Simulation summary

[PBEsol+D3(BJ)] CuAu-ordered InGaSb2 (space group P-4m2): ω_max(Γ) of the simulation cell = 214.8 cm⁻¹, energy of mixing ΔE_mix (reference states: InSb and GaSb, both in space group F-43m) = 14.36 meV per atom
[PET-MAD-S 1.6 (machine-learned potential)] ordered CsCd0.5Hg0.5Br3 (space group P-3m1): ω_max(Γ) of the simulation cell = 170.5 cm⁻¹
[MACE-MPA-0 (machine-learned potential)] Na3Li5O4 (space group P-43m): ω_max(Γ) of the simulation cell = 503.5 cm⁻¹
[GGA-PBEsol] ordered YAl0.5In0.5N2 (space group Pmm2): ω_max(Γ) of the simulation cell = 622.9 cm⁻¹
[PET-MAD-S 1.6 (machine-learned potential)] ordered Zn0.75Cd0.25Te (space group P-43m): ω_max(Γ) of the simulation cell = 174.4 cm⁻¹, energy of mixing ΔE_mix (reference states: CdTe and ZnTe, both in space group F-43m) = 10.36 meV per atom
[GGA-PBEsol] ZnSiO3 (space group Ibam): ω_max(Γ) of the simulation cell = 1106 cm⁻¹
[GGA-PBE] ordered Al0.25Ga0.75N (space group P-43m): ω_max(Γ) of the simulation cell = 674.9 cm⁻¹, energy of mixing ΔE_mix (reference states: AlN and GaN, both in space group F-43m) = 1.999 meV per atom
[PET-OMAD-S (machine-learned potential)] Au3Cu2BiIn2Sn (space group P3m1): ω_max(Γ) of the simulation cell = 167.1 cm⁻¹
[GGA-PBE] Sr2SeS (space group P4/mmm): ω_max(Γ) of the simulation cell = 177.7 cm⁻¹, energy of mixing ΔE_mix (reference states: SrS and SrSe, both in space group Fm-3m) = 14.31 meV per atom
[MACE-MPA-0 (machine-learned potential)] ScAl3O6 (space group Cm): ω_max(Γ) of the simulation cell = 792.3 cm⁻¹
[SevenNet-0 (machine-learned potential)] ordered Mo0.5W0.5O3 (space group P4mm): ω_max(Γ) of the simulation cell = 923.5 cm⁻¹
[GGA-PBEsol] TaCu3Se4 (space group P-43m): ω_max(Γ) of the simulation cell = 279.1 cm⁻¹
[DFT-LDA] ordered Ba0.5Sr0.5F2 (space group P4/mmm): ω_max(Γ) of the simulation cell = 360.7 cm⁻¹
[GGA-PBE] ordered Hf0.5Zr0.5SiO4 (space group I-4m2): ω_max(Γ) of the simulation cell = 985.5 cm⁻¹, energy of mixing ΔE_mix (reference states: ZrSiO4 and HfSiO4, both in space group I41/amd) = 0.150 meV per atom
[PBE+D3(BJ)] ZrS3 (space group P21/m): ω_max(Γ) of the simulation cell = 514.8 cm⁻¹
[GGA-PBEsol] Ba4F4ICl3 (space group I4mm): ω_max(Γ) of the simulation cell = 282.4 cm⁻¹, energy of mixing ΔE_mix (reference states: BaFI and BaFCl, both in space group P4/nmm) = 28.26 meV per atom